formula	system	functional	remark	result
a free-standing (111) film of 5 cation layers cut from polar orthorhombic (Pca21) HfO2	polar axis c, with 1 HCl taken up on each face per 45 Å² cell	r2SCAN+rVV10	not checked against measurements	bulk-referenced out-of-plane strain between cation planes 1 and 2 (labeled from the face with positive bound polarization charge) 0.6 %; bulk-referenced out-of-plane strain between cation planes 2 and 3 (labeled from the face with positive bound polarization charge) 0.7 %; bulk-referenced out-of-plane strain between cation planes 3 and 4 (labeled from the face with positive bound polarization charge) 1.1 %; bulk-referenced out-of-plane strain between cation planes 4 and 5 (labeled from the face with positive bound polarization charge) 0.4 %
the reaction BH2N(C(CH3)(NCH3))(CH3)* → Me-amd* + BH2* on Ir(111)	Me-amd: N,N'-dimethylacetamidinate	harmonic transition-state theory on RPBE//rev-vdW-DF2	a bond is so stretched that an adsorbate may be little more than its pieces; only an estimate, as no saddle converged; further bonds break past the saddle	log10(k1/s⁻¹), forward step, T = 200 °C 8.9; log10(k1/s⁻¹), forward step, T = 300 °C 9.8; log10(k1/s⁻¹), forward step, T = 400 °C 10.4